First-principles data

1. Sr2SnBi2(001) slab in Cmc2_1: DFT-LDA surface energy per unit area 0.45 J m-2
2. TmCu2Ge2 in I4/mmm, wavelength: 710, thickness: 10: r2SCAN meta-GGA lowest plasma energy Ep over electric-field directions 4.27 eV, Ep,mid/Ep,max of the three principal plasma energies 1, optical reflectivity at a wavelength of 710 nm 58 %, plasmonic quality factor −ε1/ε2 at 710 nm 0.23, CIELAB lightness 75, a* 4
3. hexagonal tantalum diboride: optB86b-vdW density ρ 12.23 g cm⁻³, energy relative to competing phases 45 meV per atom, DOS at EF 0.33 per eV per atom; vs measured: density 12.54 g/cm³ (hexagonal, theoretical density from lattice)
4. hexagonal Laves phase MgIr2: r²SCAN+rVV10, from the Fermi surface ⟨ħω_p⟩ 4.41 eV
5. KLuO2 in R-3m: r²SCANh net magnetization 0.00 μB/atom
6. Zr2TaTe6 in C2/m: r2SCAN meta-GGA width of the photon-energy range with indefinite permittivity 0.20 eV, CIELAB chroma C*ab 12, CIELAB lightness 59, a* 12, yellowness (b*) 3, lowest plasma energy Ep over electric-field directions 0.95 eV
7. Ce2O2(CN2) in P-3m1: r2SCAN meta-GGA K0 108 GPa
8. In3Se2 in R-3m: r²SCAN+rVV10 net magnetization 0.00 μB/atom
9. chalcopyrite copper aluminum disulfide: Boltzmann equation in r²SCAN isotropic average of the lattice thermal conductivity tensor at 300 K (Boltzmann transport, r2SCAN meta-GGA) 7.05 W/mK, smallest principal value of the lattice thermal conductivity tensor at 300 K from the Boltzmann transport equation with r²SCAN 6.90 W/mK, highest-to-lowest directional ratio of lattice thermal conductivity κl at 300 K obtained by solving the BTE with r2SCAN force constants 1.03, average relative linewidth ⟨Γ/ω⟩ at 300 K from the r2SCAN phonon Boltzmann equation 2.39 %, Wigner coherence term as a fraction of the total lattice thermal conductivity at 300 K (r2SCAN, Boltzmann transport) 1.81 %
10. AgHg2GaTe4 in I-42m, temperature: 300, mass of: Hg, mass: 107.9: Boltzmann equation in the hybrid HSE06, with Hg's mass set to 107.9 direction-averaged lattice thermal conductivity κ_lat at 300 K from the HSE06 phonon BTE with one element's atomic mass altered 1.45 W/mK, maximum directional κ_lat at T = 300 K from the phonon BTE with HSE06 force constants and an artificial mass for one element 1.49 W/mK, lattice thermal conductivity along the least conductive direction at 300 K (BTE, HSE06, atomic mass of one element changed) 1.38 W/mK, lattice thermal conductivity anisotropy ratio κ_max/κ_min at 300 K (BTE, HSE06, one element's mass changed) 1.08, average isotopically pure lattice thermal conductivity at 300 K (BTE, HSE06, atomic mass of one element changed) 1.46 W/mK, average fractional linewidth Γ/ω at T = 300 K from the HSE06 phonon BTE with a fictitious mass for one atomic species 4.70 %
11. Sc5GeTe5 in C2/m: r²SCAN+rVV10 V/N 26.2 A^3/atom
12. rock-salt lead polonide: Boltzmann equation in the hybrid HSE06 mean frequency-normalised phonon linewidth at 300 K from HSE06 Boltzmann transport 11.50 %